| Compound | Symmetry | System | Functional | Result |
|---|---|---|---|---|
| Ba₄PdTi₂O₁₀ | Cmce | at 600 K | DFT (r2SCAN) | lattice thermal conductivity along the a axis 1.5 W/m·K; b-axis lattice thermal conductivity 0.94 W/m·K; κ_lat (c axis) 1.3 W/m·K |
| Mg₂Zr₃Pd₃ | P6₃/mcm | - | DFT (r2SCAN) | a-axis resistivity at 300 K 160 μΩ cm; resistivity ρc at T = 300 K 83 μΩ cm |